We ran DFT (r2SCAN) on SnNbTa<sub>4</sub> [C2/m, #12] and found that its average interband ε₂ between 800 and 2500 nm is 43.
We ran DFT (r2SCAN) on tetragonal FeMnAs and found that its average interband ε₂ between 800 and 2500 nm is 25.
We ran DFT (r2SCAN) on BaSrIr2N2 [P-4m2] and found that its average interband ε₂ between 800 and 2500 nm is 10.
When SnGaCa<sub>4</sub> [C2/c, #15] is calculated with DFT (r2SCAN), the average interband ε₂ between 800 and 2500 nm is 20.
When Rh<sub>2</sub>BaB<sub>2</sub> [Fddd, #70] is calculated with DFT (r2SCAN), the average interband ε₂ between 800 and 2500 nm is 21.
When AlAuLa<sub>2</sub> [P4/mmm, #123] is calculated with DFT (r2SCAN), the average interband ε₂ between 800 and 2500 nm is 34.
We ran DFT (r2SCAN) on Cu<sub>4</sub>Sc<sub>3</sub>Si<sub>4</sub> [Immm, #71] and found that its average interband ε₂ between 800 and 2500 nm is 36.
We ran DFT (r2SCAN) on Zn<sub>2</sub>MoTi [P4/mmm, #123] and found that its average interband ε₂ between 800 and 2500 nm is 33.